Q: What does rev-vdW-DF2 give for the band of the umbrella of CH3 bonded to N (mixed with the antisymmetric deformation of CH3 bonded to N; 2 modes per cell) at the reacting site after the step SiMe3(NMe2) → SiMe3* + NMe2* on dehydroxylated α-quartz SiO2(0001) with a siloxane-bridge termination (cell area 1.4 nm²) (remark: not checked against measurements; the product may have lower forms)?
A: The IR intensity per cell with the field normal to the surface is 0.6 km/mol.